Calculated properties

crystal & space group & case & method & exfoliation energy in HSE06+TS [meV/Å²] \\
\hline
GaGeTe & R-3m, No. 166 & scheme: MBD-FI, parts: layers & HSE06+TS (on r2SCAN+D4's structures) & 19.5 \\